DFT results

Formula & Symmetry & Method & Result \\
\hline
Y$_{2}$V$_{2}$Co$_{15}$ & R-3m & r²SCAN & mean Bader charge (Y) 1.67 e; mean Bader charge (V) 0.86 e; mean Bader charge (Co) -0.34 e \\
V$_{6}$Cr$_{5}$Fe & Immm & r²SCAN & elastic constant (C11) 205 GPa; elastic constant (C12) 56.8 GPa; elastic constant (C13) 124 GPa; elastic constant (C22) 274 GPa; elastic constant (C23) 59.7 GPa; elastic constant (C33) 208 GPa \\
Sr2PtGaN & P21/m & r²SCAN & field gradient Vzz (Ga) 15.2 ×10²¹ V/m²; field gradient's asymmetry (Ga) 0.85; quadrupole coupling size (Ga) 62.8 MHz; highest NQR line (Ga) 34.9 MHz; field gradient Vzz (N) 2.19 ×10²¹ V/m²; field gradient's asymmetry (N) 0.20 \\
K$_{3}$HBr$_{2}$ & P-3m1 & r2SCAN+rVV10 shifted to the HSE06 gap & onset of direct absorption at 1 per μm 5.10 eV; calculated onset above band gap 0.50 eV; onset of direct absorption at 10 per μm 5.22 eV; direct absorption at 589 nm 0.00 per μm; efficiency of an ideal solar cell 0.5 μm thick by direct absorption 0.0 % \\
ScRu$_{2}$Sn & P4/mmm & r²SCAN & mean Bader basin volume (Sc) 9.9 Å³; mean Bader basin volume (Ru) 19.9 Å³; mean Bader basin volume (Sn) 15.7 Å³ \\
CaAl$_{2}$ & P6$_{3}$/mmc & r²SCAN & reflectance (450 nm) 57 %; reflectance (550 nm) 59 %; reflectance (633 nm) 66 %; reflectance (650 nm) 67 % \\
EuBi$_{2}$ & I4$_{1}$/amd & r2SCAN+rVV10 & mean Bader charge (Eu) 1.26 e; mean Bader charge (Bi) -0.63 e \\
TmZn3P3 & P63/mmc & r²SCAN & distance to the next valence band 0.00 eV \\
Li$_{2}$PuAlH$_{8}$ & P-1 & HSE & calculated least direct gap 1.11 eV \\
Ca2BiInO6 & R-3 & r²SCAN & nearest neighbours (Bi–O) 2.10 Å; nearest neighbours (In–O) 2.16 Å; nearest neighbours (Ca–O) 2.30 Å \\
Y$_{2}$O(CN$_{2}$)$_{2}$ & C2/c & r2SCAN shifted to the HSE06 gap & refractive index at 589 nm (at 30° from a) 1.91; refractive index at 589 nm (along b) 2.11; refractive index at 589 nm (at 44° from c) 2.34 \\
MgCoO$_{2}$ & P2$_{1}$/m & r2SCAN+U & electron effective mass 12.00 m_e \\